{"compound": "cubic HfIr2Zn", "space_group": "No. 225", "system": "(110) face, 8.8 Å thick film", "method": "r2SCAN", "density of states N(E) averaged over approximately E_F ± 0.2 eV [states/eV per atom]": 0.451}
{"compound": "tetragonal Zr2PtGa2", "space_group": "No. 127", "system": "(100) face, 16.2 Å thick film", "method": "r2SCAN", "specific surface energy [J/m²]": 1.99}
{"compound": "orthorhombic IrRh", "space_group": "No. 59", "system": "(110) face, 11.0 Å thick film", "method": "rev-vdW-DF2", "density of states N(E) averaged over approximately E_F ± 0.2 eV [states/eV per atom]": 1.290}
{"compound": "trigonal Ta3MoGa2C2", "space_group": "No. 156", "method": "r2SCAN", "density of states N(E) averaged over approximately E_F ± 0.2 eV [states/eV per atom]": 0.410}
{"compound": "monoclinic Sn3Ge5Si4", "space_group": "No. 6", "method": "GFN1-xTB (tight binding)", "isotropic shear modulus μ (Hill approximation) [GPa]": 29.85, "VRH Young's modulus [GPa]": 78.12, "isotropic Poisson ratio (VRH)": 0.308, "empirically estimated Vickers hardness [GPa]": 4.508}
{"compound": "LaY2Lu3N6", "space_group": "C2/m", "method": "r2SCAN", "hole effective mass (harmonic mean over directions) [m0]": 0.397, "isotropic shear modulus μ (Hill approximation) [GPa]": 120.6, "VRH Young's modulus [GPa]": 291.4, "isotropic Poisson ratio (VRH)": 0.208, "polycrystalline P-wave velocity [km/s]": 6.119, "v_t (polycrystal) [km/s]": 3.714}
{"compound": "tetragonal Tl2HgSnTe4", "space_group": "No. 121", "system": "(100) face, 12.6 Å thick film", "method": "PBEsol", "specific surface energy [J/m²]": 0.20}
{"compound": "monoclinic InVO4", "space_group": "No. 12", "system": "iridium replacing vanadium (site 1 of 2), 1/4 substitution", "method": "HSE06", "calculated largest eigenvalue gap in the neighborhood of the Fermi level [eV]": 2.518, "calculated E_gap (HOMO-LUMO) [eV]": 2.518, "total spin magnetic moment of the cell [μ_B]": 2}
{"compound": "monoclinic Co2Hf3Si4", "space_group": "No. 12", "system": "(110) face, 10.7 Å thick film", "method": "r2SCAN", "⟨d_NN⟩ [Å]": 2.359, "film thickness measured between the outermost atomic centers [Å]": 9.429, "separation of the closest pair of atoms [Å]": 2.160}
{"compound": "orthorhombic PtNiCu3", "space_group": "No. 44", "method": "PBEsol+DMFT", "largest screened d-shell local moment in the paramagnetic phase [μ_B]": 0.287, "highest instantaneous on-site magnetic moment of the d electrons [μ_B]": 0.991, "ratio of the quasiparticle effective mass to the band mass": 1.560}
{"compound": "monoclinic HfTaTe2Se2", "space_group": "No. 10", "method": "rev-vdW-DF2", "density of states N(E) averaged over approximately E_F ± 0.4 eV [states/eV per atom]": 0.442}
{"compound": "ST12 Ge", "system": "rhenium on a lattice site (site 1 of 2), 1/48 substitution", "method": "r2SCAN", "total spin magnetic moment of the cell [μ_B]": 1, "maximum site-projected spin moment [μ_B]": 0.738}
{"compound": "cubic PtCu3", "space_group": "No. 221", "system": "lithium replacing platinum, 1/8 substitution", "method": "r2SCAN", "unit cell dimension a [Å]": 3.675, "average distance from the impurity site to the 12 nearest atoms [Å]": 2.576, "relative change in mean atomic volume [%]": -0.698}
{"compound": "CoNi3Cu2Al6", "space_group": "Amm2", "method": "HSE12", "density of states N(E) averaged over approximately E_F ± 0.4 eV [states/eV per atom]": 0.238}
{"compound": "rhombohedral KN3", "space_group": "No. 166", "system": "(11-20) face, 10.3 Å thick film", "method": "LAK", "remark": "doubtful: it includes the strain energy of another functional's geometry", "specific surface energy [J/m²]": 0.21}
{"compound": "orthorhombic Li3BiO4", "space_group": "No. 69", "method": "mBJ", "median energy of optical transitions [eV]": 6.548}